First-principles data

r2SCAN molecular dynamics gives the recoil ejection of HfF4 from the surface of monoclinic HfO2(-111), initially bare, with O replaced by 2 F at 5.3 per nm² (HfF4 (bridging ligands included) kicked normal to and out of the surface, 3 Hf-O, 1 Hf-F and 4 F-Hf bonds to the surface, Hf lying 1.86 Å below the top atom, 1.31 nm² lateral cell, 0 K) (remark: not checked against measurements) an outward kinetic energy left to the HfF3 once it has escaped (estimated after a recoil of 16.23 eV) of 0.56 eV and an outward kinetic energy left to the HfF3 once it has escaped (estimated after a recoil of 22.66 eV) of 8.13 eV. HSE06 gives missing N atom near the interface of a SiO2 film on GaN(1-100) (0.5 Å into the GaN from interface 1, at a site bonded to 3 Ga + 1 Si, Fermi level at the VBM of GaN, against N2 molecules) (remark: one site in one model; not checked against measurements) a formation energy (charge -1) of 6.83 eV, a formation energy (charge -2) of 10.96 eV and a formation energy (charge -3) of 15.62 eV. HSE06 on r2SCAN geometries predicts that an O atom (bonded to 3 Ga and 1 Zn; 3.20 Å from the defect) at interstitial H (charge -1; as H on metal; nearest metals Ga at 1.6 Å, Ga at 1.6 Å, Ga at 2.5 Å, Ga at 3.1 Å and Ga at 3.3 Å) in In-Ga-Zn oxide (amorphous, 1:4:1 metal atomic ratio) (remark: such values missed their lab check; a learned potential made the glass; usually not the lowest form at this charge; includes a lasting rearrangement of the glass) has a quadrupole coupling C_Q of ¹⁷O of 1.16 MHz. HSE06 on r2SCAN geometries predicts that a Zn atom (bonded to 4 O; 3.41 Å from the defect) at interstitial H (charge -1; as H on metal; nearest metals Zn at 1.7 Å, In at 2.0 Å, Zn at 2.7 Å, In at 2.8 Å and Zn at 2.9 Å) in amorphous InZnO_x (In/Zn = 1/2) (remark: such values missed their lab check; a learned potential made the glass; usually not the lowest form at this charge; includes a lasting rearrangement of the glass) has a quadrupole coupling C_Q of ⁶⁷Zn of -24.1 MHz. rev-vdW-DF2 predicts that the reaction Ru(Me-amd)2(CO)2* → Ru(Me-amd)2(CO)* + CO* on Ru(0001) precovered with 5.0 O per nm² (1.59 nm² cell, Me-amd: N,N'-dimethylacetamidinate) (remark: this method missed its lab check on clean surfaces' barriers; the clean surface was searched harder than the layer) has an energy of the transition state less that on the clean surface, both relative to the gas of 1.10 eV. HSE06 on r2SCAN geometries predicts that an O atom (bonded to 1 In and 2 Ga; 3.49 Å from the defect) at interstitial H (charge -1; as H on metal; nearest metals In at 1.8 Å, In at 2.0 Å, Ga at 2.7 Å, Ga at 2.9 Å and Ga at 3.0 Å) in amorphous InGaO_x (In/Ga = 1/2) (remark: such values missed their lab check; a learned potential made the glass; usually not the lowest form at this charge) has a quadrupole coupling C_Q of ¹⁷O of -4.76 MHz. PBEsol on HSE06 geometries predicts that a vanadium dopant on a zinc site in wurtzite zinc oxide (charge +1, spin 1, about C3v symmetry, nucleus: O with 4 Zn at 1.97 to 2.01 Å, 3.15 Å from the atom with the most spin) has an isotropic ¹⁷O hyperfine coupling a of -1.92 MHz, an axial ¹⁷O hyperfine coupling b (A∥ = a + 2b) of -0.26 MHz, a quadrupole coupling eQVzz/h of ¹⁷O of 0.17 MHz and a net spin on the atom (in its Voronoi cell) of 0.002 electrons. r2SCAN+rVV10 predicts that a top In atom (originally bonded to 6 F) carrying 1 N2H4 on (01-12) surface of InF3 (surface area of 1.17 nm² per cell) has a Bader charge of the In atom of 2.14 e, a total Bader charge of the ligands of 0.22 e, an outward displacement of the In atom of 0.04 Å, a length of the In atom's shortest bond to the surface of 2.06 Å and a number of the In atom's remaining bonds to the surface of 5. HISS gives the carbon–magnesium complex (C(Si)–Mg(Si)) in 4H-silicon carbide (one Si(h) and one Si(k) site, total magnetic moment 2 μB in charge state 0 and 1 μB in charge state -1, metastable configuration for charge -1) (remark: the spin is unsure; such values missed their lab check) a vertical emission energy if radiative (electron capture at charge 0) of 2.19 eV, a vertical photoionization energy (electron release from charge -1) of 3.14 eV, a vertical emission energy if radiative (hole capture at charge -1) of 0.54 eV and a vertical photoionization energy (hole release from charge 0) of 1.49 eV. r2SCAN+rVV10 predicts that the reaction N-SiH2(NHtBu)* + NH2 → N-SiH(NH2)(NHtBu)* + H (ligand's substitution by a radical; following N-H* + SiH2(NHtBu)2 → N-SiH2(NHtBu)* + tBuNH2; the grafted Si is bonded to one NH of the surface) on β-Si3N4(0001) with 6.0 NH2 and 6.0 NH per nm² (1.50 nm² cell) has a length of the new Si-N bond in the product of 1.74 Å. HSE06 predicts that interstitial hydrogen close to the interface of amorphous Al2O3 with the (001) face of In2O3 in the bixbyite structure (0.9 Å into the bixbyite In2O3 from interface 1, bonded to 1 O at charge +1, bonded to 1 Al + 1 In at charge -1) (remark: one site in one model; one charge is only metastable; includes a wider rearrangement of the stack; its depth differs with its charge; this method missed its lab check; includes rebonding) has a mass-weighted displacement ΔQ between the charge states (+1/-1) of 15.7 amu^½ Å. HSE06 ΔSCF on r2SCAN+rVV10 geometries predicts that a C atom (bonded to 3 H and N; one of 8 alike) of intact adsorbed Zr(NMe2)4 on α-cristobalite SiO2(101) with 4.9 F per nm² (coverage 0.61 per nm²) (remark: its lab check passed, but had no case like this; at best metastable, as a reacted form is lower) has a core-level C 1s binding energy (from the vacuum level of the adsorbate-free surface, calibrated to one measured line) of 291.43 eV. rev-vdW-DF2 predicts that adsorbed CH3CHCCHCCHCH on Co/Si-terminated CoSi2(110) (remark: this method missed its lab check) has a formation energy (against CH4(g) and H2(g)) of 5.91 eV. PBEsol on HSE06 geometries gives a rhenium dopant on a gallium site in wurtzite gallium nitride in P63mc, hexagonal (charge +3, spin 1/2, about Cs symmetry, nucleus: Re with 4 N at 1.86 to 1.88 Å, part of the defect and with the most spin) a net spin on the atom (in its Voronoi cell) of 0.575 electrons. r2SCAN predicts that the bound He–vacancy pair, with the vacancy on the Ir site, in orthorhombic iridium monosilicide in Pnma, orthorhombic (He with 6 Si and 4 Ir neighbors, including vacancy formation, chemical potentials from gaseous He and pure Ir) (remark: not checked against measurements) has a solution energy (without zero-point energy) of 3.41 eV and a solution energy (with zero-point energy) of 3.51 eV. collision theory for hard spheres 5 Å across gives the gas-phase ligand exchange SiF4 + Al(N(CH3)2)3 → SiF3N(CH3)2 + Al(N(CH3)2)2F (remark: not checked against measurements; no saddle was found, and the real rate may be far lower) a log10 of an upper bound on the rate constant in cm³ molecule⁻¹ s⁻¹ (100 °C, high-pressure limit) of -9.6, a log10 of an upper bound on the rate constant in cm³ molecule⁻¹ s⁻¹ (200 °C, high-pressure limit) of -9.5, a log10 of an upper bound on the rate constant in cm³ molecule⁻¹ s⁻¹ (300 °C, high-pressure limit) of -9.5 and a log10 of an upper bound on the rate constant in cm³ molecule⁻¹ s⁻¹ (400 °C, high-pressure limit) of -9.4. r2SCAN predicts that the silicon–vacancy complex (Si(In)–Va(In)) in zinc blende indium phosphide (minimum-energy configuration at every charge state) has a transition level above valence band (-1/-2) of 0.50 eV, a pressure coefficient of the transition level's height above the valence band (-1/-2) of -19 meV/GPa and a pressure coefficient of the transition level's depth below the conduction band (-1/-2) of 104 meV/GPa. RPBE//rev-vdW-DF2 gives HCOOH* → HCOO* + H* on Mo(321) precovered with 3.0 (CH3)3CN/nm² (in-plane cell area 1.67 nm²) (remark: not checked against measurements; the layer rearranges into a lower form than its reference; the layer rearranges into a higher form than its reference, and a lower one may exist; the layer has a lower arrangement that the search missed; the search may have missed a lower arrangement of the layer) a reaction energy (each species adsorbed separately) of -1.83 eV. r2SCAN gives the F-43m GaAs host with mercury incorporated at 3.12% of the gallium lattice positions (6.9×10²⁰ cm⁻³) (neutral dopants on a regular lattice, r2SCAN cell of the dopant-free crystal, SOC off) (remark: the same calculation in HSE06 missed its lab check) a calculated change in the band gap (undoped host with as many holes in jellium) of 0.006 eV, a rise of the absorption edge (undoped host with as many holes in jellium) of 0.422 eV, an optical effective mass (undoped host with as many holes in jellium) of 0.411 m_e and a unscreened plasma energy (undoped host with as many holes in jellium) of 1.52 eV. HSE06-D3(BJ) on r2SCAN+rVV10 geometries gives AbC CaB-stacked ZrSSe on SnS2, with ZrSSe ordered S-Zr-Se from the bottom (stacking sequence read from the bottom up, capital letters denote anions, lattice-matched by strain) (remark: not checked against measurements) an electrostatic potential step (vacuum above minus below) of -110.3 mV. HSE06 (partly with r2SCAN force constants) + T-matrix predicts that Sr on Mg's site in MgO in Fm-3m (neutral) (remark: not checked against measurements) has a lowest resonant phonon-scattering frequency (sharp or broad, from the scattering phase shifts) of 5.1 THz. r2SCAN+rVV10 predicts that an interstitial tantalum atom in cubic ordered Mg0.75Cd0.25Te in P-43m, cubic (alloy with ordered site occupancies) has a distance from the Ta atom to its nearest neighbour, Te (charge +3) of 3.00 Å, a distance from the Ta atom to its nearest neighbour, Cd (charge +2) of 3.05 Å and a distance from the Ta atom to its nearest neighbour, Cd (charge +1) of 2.80 Å. harmonic transition-state theory on RPBE//rev-vdW-DF2 gives the reaction RhCp(CO)* → Rh(CO)* + (Cp)* on Rh(100) a log10 of the backward rate constant in s⁻¹ (300 °C, per site at unit coverages) of 4.3. PBEsol gives Cd on Fe's site in bcc Fe in Im-3m (remark: the same calculation in RPBE missed its lab check) a relaxation volume of 7.3 Å³, a slope of the formation energy with tensile biaxial strain in the (110) plane of -127 meV/% and a slope of the formation energy with tensile strain under uniaxial stress along [100] of -31 meV/%.